First-principles data

formula	space group	case	theory	remark	formation energy per atom [eV atom⁻¹]
Co3Cu	#47	-	PW91	doubtful: it includes the strain energy of another functional's geometry	0.1
ZnSn2O3	#129	-	vdW-DF2	doubtful: it includes the strain energy of another functional's geometry	-1.4
ordered Al0.5Ga0.5P0.25As0.75	#160	-	GGA-PBE	-	-0.5
ordered W0.75Mo0.25Se2	#187	-	LAK	doubtful: it includes the strain energy of another functional's geometry	-0.5
PbSiO4	#4	-	r²SCAN	doubtful: it includes the strain energy of another functional's geometry	-1.9
Pb2HfSnO6	I4/m	-	GGA-PBE	doubtful: it includes the strain energy of another functional's geometry	-1.9
IrRhAl2	#123	-	GGA-PBEsol	-	-1.0
YAu2Cd	Fm-3m	-	r²SCAN	-	-0.7
IrPt	Pm-3m	-	vdW-DF-cx	doubtful: it includes the strain energy of another functional's geometry	0.4
YPt2Si2	P4/nmm	-	GGA-PBE	-	-1.1
GdMnSi2	#141	-	PBE+U	-	-0.6
PbBi2ZrO6	R3	R3 order with 80% unlike pairs	SevenNet-0+D3(BJ) (machine-learned potential)	-	-1.9